r2SCAN gives RuPd2Al3 in P-3m1 a mass density of 7.92 g/cm3, an E_compound − E_competing phases of 70 meV atom⁻¹, a cohesive energy of 5.05 eV atom⁻¹ and a density of states at the Fermi energy of 0.41 per eV per atom.